Calculated properties

With DD-r2SCAN, we obtain for interstitial C next to interstitial H in C [Fd-3m] (in its lowest form at each charge) a relaxation volume (charge state -1, electron reservoir at the VBM) of 13.0 Å3, a charge-state -1 relaxation volume, Fermi level pinned to the conduction band edge of 12.1 Å3, a biaxial strain coefficient of the defect formation energy ((001) plane, tensile positive), lowest value over all orientations, charge state -1, Fermi energy at the valence-band edge of -889 meV/%, a biaxial strain coefficient of the defect formation energy ((001) plane, tensile positive), highest value over all orientations, charge state -1, Fermi energy at the valence-band edge of -256 meV/%, a minimum ∂E<sub>form</sub>/∂ε over orientations, uniaxial tension along [110] with lateral relaxation, charge state -1, Fermi level at E<sub>v</sub> of -462 meV/% and a max. dE_f/dε over orientations (uniaxial stress ∥ [110], tensile ε > 0, q = -1, E<sub>F</sub> = E<sub>VBM</sub>) of -113 meV/%.
With DLPNO-CCSD(T)/CBS//B3LYP-D4 plus ωB97M-V/SMD solvation, we obtain for water attack on Si(OH)F<sub>2</sub>-F with Si–F bond rupture in aqueous media (3 further explicit waters, in pure water, associative path) (remark: this method missed its lab check; the change with temperature is unreliable) a log10 of the pseudo-first-order Eyring rate constant per bond in s⁻¹ at 80 °C in pure water of 4.9 and a log10 of the pseudo-first-order Eyring rate constant per bond in s⁻¹ at 160 °C in pure water of 4.9.
With B2GP-PLYP-D3(BJ)//ωB97X-D3(BJ), we obtain for the gas-phase dissociation AlMe(iPr) → Al(iPr) + CH3 (remark: not checked against measurements) a D_0 of 1.86 eV.
With ωB97M-V//ωB97X-D3(BJ), we obtain for the gas-phase dissociative electron attachment e⁻ + In(Me-amd) → In⁻ + Me-amd (Me-amd: N,N'-dimethylacetamidinato) (remark: not checked against measurements; an atom's spin-orbit lowering may be too small) a thermochemical threshold at 0 K of 2.97 eV.
With RPBE at r2SCAN's lattice, we obtain for a N interstitial adjacent to a N interstitial (N<sub>i</sub>–N<sub>i</sub>) in c-Si (charge 0, C2h symmetry) a N–Si separation averaged over 3 neighbours of the defect's other nitrogen atom (64-site supercell, single-k-point sampling) of 1.751 Å and an average N–Si bond length over 3 bonds to one of the defect's two N atoms in a 64-site supercell with one k-point of 1.751 Å.
With r2SCAN on HSE06 geometries, we obtain for a F dopant on an O site adjacent to a P dopant on a Si site (F<sub>O</sub>–P<sub>Si</sub>) in α-quartz SiO<sub>2</sub> [P3<sub>2</sub>21, no. 154] (charge -1, spin 1/2, about C1 symmetry, nucleus: F with 1 Si at 1.69 Å, part of the defect, 2.64 Å from the atom with the most spin) (remark: this charge is never the stable one) a spin density integrated over the atom's Voronoi cell of 0.042 electrons.
Calculations on wz-ZnO:Na,Y with 4.17% Na and 4.17% Y as percentages of all cation sites (stress-free, one quasi-random Zn44Na2Y2O48 cell) with hybrid DFT (HSE06) (remark: the same calculation in r2SCAN+rVV10 missed its lab check) yield a high-frequency dielectric constant perpendicular to the c axis of 3.66 and an electronic dielectric constant along [0001] of 3.71.
With hybrid DFT (HSE06), we obtain for an As interstitial (As<sub>i</sub>) in B-Ta<sub>2</sub>O<sub>5</sub> (with the pure elements as reservoirs) (remark: a lower state may be missing; not checked against measurements) a formation energy at the VBM for charge state +3 of -6.12 eV and a formation energy at the VBM for charge state -1 of 8.75 eV.
Calculations on a Bi dopant on a Zr site (Bi<sub>Zr</sub>) in t-ZrO<sub>2</sub> (in the growth that favours it most, with chemical potentials relative to the elements of -1.56 eV for Bi and -8.96 eV for Zr) with r2SCAN with HSE06 band edges (remark: not checked against measurements) yield a formation energy at the VBM for charge state +1 of -0.83 eV, a formation energy at the VBM for charge state 0 of 1.45 eV, a formation energy at the VBM for charge state -1 of 3.52 eV and an E<sub>form</sub> (E<sub>F</sub> at midgap) of 0.67 eV.
With r2SCAN+rVV10//rev-vdW-DF2, we obtain for the elementary step SiCl<sub>2</sub>I* → SiClI* + Cl* on the Si-terminated (210) surface of TiSi (cell with b < c < a) (remark: the same calculation in rev-vdW-DF2 missed its lab check) an E<sub>TS</sub> − E<sub>IS</sub>, with the adsorbed reactant as initial state of 0.19 eV.
Calculations on layered hexagonal (held flat) AlN with Ca on 25% of the cation sites and Hf on 25% of the cation sites (stress-free, one quasi-random Al24Ca12Hf12N48 cell) with r2SCAN+rVV10 yield a mean q<sub>B</sub>(Al) of 2.49 e, a mean q<sub>B</sub>(Ca) of 1.41 e, a mean q<sub>B</sub>(Hf) of 2.33 e and a mean q<sub>B</sub>(N) of -2.18 e.
With RPBE + defect scattering theory, we obtain for off-center substitutional Cl at the Pd site in AlPd [P2<sub>1</sub>3, no. 198] (remark: not checked against measurements) a specific residual resistivity (dilute limit) of 54.7 μΩ cm per at.%.
Calculations on the electron-attachment-induced fragmentation of vapor-phase SnH<sub>2</sub>I into SnH<sub>2</sub>⁻ and neutral I with ωB97M-V//ωB97X-D3(BJ) (remark: not checked against measurements) yield a thermochemical threshold at 0 K of 0.50 eV.
Calculations on RuAl [Pm-3m] (in biaxial tension in (110), equal strains in the plane, free along its normal) with DFT (r2SCAN) (remark: run without spin, though a magnetic state lies lower at the highest stress) yield a separation of the ruthenium–aluminum neighbours most extended by the load when biaxially strained by 0% of 2.582 Å, a separation of the ruthenium–aluminum neighbours most extended by the load when biaxially strained by 0.8% of 2.602 Å, a separation of the ruthenium–aluminum neighbours most extended by the load when biaxially strained by 2% of 2.633 Å, a separation of the ruthenium–aluminum neighbours most extended by the load when biaxially strained by 4% of 2.685 Å and a separation of the ruthenium–aluminum neighbours most extended by the load when biaxially strained by 6% of 2.736 Å.
Calculations on the reaction [C2H5O]* + HfI4 → I* + [C2H5O]HfI3 at a full inhibitor layer of ethanol (bound by EtOH + OH* → C2H5O* + H2O; 5.9 per nm²), less one molecule per cell, on amorphous HfO<sub>2</sub> with 6.7 OH/nm² (1.19 nm² cell) with ωB97M-V//r2SCAN+rVV10 (remark: not checked against measurements; in the adsorbed product the ligand only bridges to the surface; one patch of a glass that a learned potential made) yield a ΔE<sub>rxn</sub> (separated reactants → adsorbed products) of -1.70 eV.
Calculations on a single Ag adatom on free-standing pristine monolayer 1H-WSe<sub>2</sub> under 2% biaxial tensile strain (where it lands) with r2SCAN+rVV10 (remark: this method missed its lab check) yield a vertical distance from the sheet midplane of 3.76 Å.
With DFT (r2SCAN), we obtain for interstitial O in amorphous In-Ga-Zn-O with an In:Ga:Zn atomic ratio of 1:3:6 (charge -2, as an oxide ion, with O bonded to Ga at 1.80 Å, Zn at 1.88 Å, Zn at 1.99 Å) (remark: a learned potential made the glass) a highest harmonic LVM wavenumber of the defect in a rigid host of 705 cm-1 and a net charge on that O (Bader partitioning) of -1.29 e.
Calculations on the gas-phase dissociative ionization e⁻ + nPr → C2H5 + CH2⁺ + 2 e⁻ (parent molecule: propyl radical) with PBE0-D3(BJ)//ωB97X-D3(BJ) (remark: not checked against measurements) yield a thermochemical threshold at 0 K of 14.62 eV.
With r2SCAN + Boltzmann transport with a constant relaxation time, we obtain for SnIrLu [P-62m, no. 189] (r2SCAN structure) (remark: this method missed its lab check on Hall coefficients for a constant mean free path; a component's sign depends on the scattering that is assumed; so anisotropic that a polycrystal's value can lie far from the mean) an ordinary R<sub>H</sub> at 295 K (H ∥ a, low-field limit, negative if electron-like) of 0.708 ×10⁻¹⁰ m³/C, a R<sub>H</sub> (ordinary, B → 0, B ∥ c, T = 295 K, negative if electron-like) of 16.3 ×10⁻¹⁰ m³/C and an ordinary R<sub>H</sub> at 295 K (low-field limit, directional average, negative if electron-like) of 5.91 ×10⁻¹⁰ m³/C.
Calculations on an isolated Mg atom dissolved in a-SiO<sub>2</sub> (OH:Si = 1:6) (mean over cells' lowest sites) with HSE06 on r2SCAN geometries (remark: not checked against measurements; the glass is a bond-switching model) yield a (0/+2) CTL above the VBM of 4.27 eV.
Calculations on an O vacancy near the HfO<sub>2</sub>/SiO<sub>2</sub>/Si<sub>0.75</sub>Ge<sub>0.25</sub>(001) interface (Si<sub>0.75</sub>Ge<sub>0.25</sub> strained to Si) (0.7 Å into the amorphous SiO2 from interface 1, the upper (001) face of Si0.75Ge0.25 against SiO2, total charge 0, reaction: Si-Si + H2 → Si-H + H-Si) with r2SCAN + harmonic transition-state theory (remark: one path at one site in one model; only H's modes are counted; no tunnelling; not checked against measurements) yield a kinetic isotope effect on the reverse rate constant, k<sub>H</sub>/k<sub>D</sub>, at 125 °C of 3.3 and a kinetic isotope effect on the reverse rate constant, k<sub>H</sub>/k<sub>D</sub>, at 400 °C of 2.1.
With ωB97M-V/C-PCM//B3LYP-D4, we obtain for the aqueous cleavage of the Si-O bond of Si(NH2)2(OH)-OSiH3 (a cluster model of silicon oxynitride) by water (3 further explicit waters, in pure water, associative path) (remark: this method missed its lab check) a ΔG(INT3, adduct) vs. separated reactants at 25 °C of -19.6 kJ mol⁻¹, a ΔG<sub>TS4</sub> relative to the sum of the isolated reactants (Si-O scission, T = 25 °C) of 42.0 kJ mol⁻¹ and a relative Gibbs energy of the post-reaction complex (25 °C, separated reactants as zero) of -10.4 kJ mol⁻¹.
With r2SCAN ΔSCF, we obtain for a Ga atom (neighbours O at 1.80, 1.85 and 1.88 Å; H at 1.58 Å; nearest metal In at 2.99 Å; 1.58 Å from the defect) at an O vacancy holding one H (charge -1; as H on metal; the missing O was bonded to 1 In and 2 Ga; nearest metals Ga at 1.8 Å, In at 2.0 Å, Ga at 2.7 Å, Ga at 3.0 Å and Ga at 3.5 Å) in amorphous indium gallium oxide with an atomic In:Ga ratio of 3:1 (remark: not checked against measurements; a learned potential made the glass; it may ionize in a larger cell; metals trap two of the electrons, and in HSE06 such forms are almost never as stable as charge +1; without the cell's charged background, about 0.2 eV higher per unit of positive charge) a Ga 2p BE shift vs. mean Ga BE of the defect-free film of -0.23 eV.
With HSE06 ΔSCF on r2SCAN+rVV10 geometries, we obtain for an F atom (bonded to C; F-C 1.35 Å; one of 2 alike) of gaseous hexafluorobutadiene (C4F6) (isolated molecule) a F 1s XPS binding energy on the vacuum scale with single-line experimental calibration of 693.76 eV and a F 1s XPS chemical shift referenced to the F atom bonded to H in the free HF molecule of -0.55 eV.
With RPBE, we obtain for Cu impurity at the Σ9 (114)[1-10] symmetric tilt grain boundary in face-centered cubic Rh (one solute atom per 1.23 nm²) (remark: only its sign in r2SCAN was checked against measurements; the fracture surfaces are metastable) a ΔW<sub>sep</sub> per solute atom (Rice-Wang), as-cleaved solute site, negative for embrittlement of -0.31 eV.
With r2SCAN on HSE06 geometries, we obtain for Ge on N's site in beta-Si3N4 [P63/m] (charge -2, spin 1/2, on the N site with 3 Si at a mean 1.74 Å, about Cs symmetry, nucleus: Si with 4 N at 1.72 to 1.74 Å, 4.54 Å from the atom with the most spin) (remark: this charge is never the stable one; the isotropic part lacks core polarization) an isotropic HFCC of ²⁹Si of -66.9 MHz and a silicon-29 dipolar hyperfine coupling constant (A∥ − A<sub>iso</sub>)/2 of -3.74 MHz.
Calculations on lone Ca adatom on a suspended 1H-MoS<sub>2</sub> sheet, one layer thick, with a 21.8° tilt boundary of pentagons and heptagons with S-S bonds with rev-vdW-DF2 on r2SCAN+rVV10 geometries (remark: the same calculation in r2SCAN+rVV10 missed its lab check) yield an E<sub>bind</sub> at the most favourable binding site, free-atom reference, positive when bound of 3.84 eV, a ΔE<sub>TS</sub> for atom permeation, referenced to the gas-phase atom of -1.08 eV, a ΔE<sub>min</sub> (ref. adatom on pristine sheet) of -2.49 eV and an energy change from an adatom on the pristine sheet to the transition state for crossing the sheet of 0.27 eV.
With rev-vdW-DF2, we obtain for an adlayer of CH3 on Ru(10-15) (1.35 nm² cell) a mean adsorption energy per adsorbate at 10.3 per nm² (negative values mean binding) of -2.00 eV and a mean adsorption energy per adsorbate at 11.1 per nm² (negative values mean binding) of -1.92 eV.
With DFT (r2SCAN), we obtain for the Σ33 (714)[11-2] symmetric tilt grain boundary in rock-salt TiN a minimum N-N distance of 2.54 Å, a nearest-neighbor N-Ti distance (shortest) of 1.91 Å and a minimum Ti-Ti distance of 2.71 Å.
Calculations on the gas-phase reaction Ta(NEt)(OH)3 → Ta(NEt)(OH)2 + OH with a collision-limit estimate on ωB97M(2)//PBE0-D3(BJ) (remark: not checked against measurements) yield an upper bound on log10(k∞/s⁻¹) at 200 °C of -38.8, an upper bound on log10(k∞/s⁻¹) at 300 °C of -28.8 and an upper bound on log10(k∞/s⁻¹) at 400 °C of -21.9.
With PBEsol ΔSCF on r2SCAN+rVV10 geometries, we obtain for an N atom (bonded to H and 2 C, and to Ti of the surface) of intact adsorbed HNMe2 on TiSi<sub>2</sub>(001) (Strukturbericht C54, clean surface) (coverage 0.64 per nm²) (remark: its lab check passed, but had no case like this; the thin slab distorts; the surface is metastable, as it has a lower form) a N 1s core-level binding energy relative to E<sub>F</sub> (calibrated against one experimental peak) of 400.64 eV.
With r2SCAN+rVV10 + transition-state theory with a kT/h prefactor, we obtain for an O vacancy near the interface of SiO<sub>2</sub> on the polar faces of 4H-SiC (3.1 Å into the amorphous SiO2 from interface 1, the Si face, (0001), of 4H-SiC against SiO2, total charge 0, reaction: Si-Si + H2 → Si-H + H-Si) (remark: one path at one site in one model; not checked against measurements) a log10 of the ZPE-corrected forward rate constant in s⁻¹ at 125 °C of -7.1, a log10 of the ZPE-corrected forward rate constant in s⁻¹ at 400 °C of 1.3, a log10 of the backward rate constant in s⁻¹, including ZPE correction, at 125 °C of -16.7 and a log10 of the backward rate constant in s⁻¹, including ZPE correction, at 400 °C of -4.4.